First-principles data

DFT (PBEsol) predicts that Y4Sn3Ge (space group Cm) has an E_f of -0.86 eV atom⁻¹.